Computed values

F-terminated m-HfO2(-111) (18.3 F nm⁻²), surface Hf atom (bonded to 3 O and 4 F, and to N of the adsorbate; 2.2 Å below the adsorbate-free surface's top heavy atom) beside intact adsorbed benzotriazole, coverage 0.76 per nm²; r²SCAN ΔSCF on r²SCAN+rVV10 geometries (remark: its lab check passed, but had no case like this; the surface is metastable, as it has a lower form; its calibration, in a metal, may not carry over; a bond of the surface opens; less sure for a transition metal in a compound); core-level Hf 4f7/2 binding energy (from the vacuum level of the adsorbate-free surface, calibrated to one measured line): 24.52 eV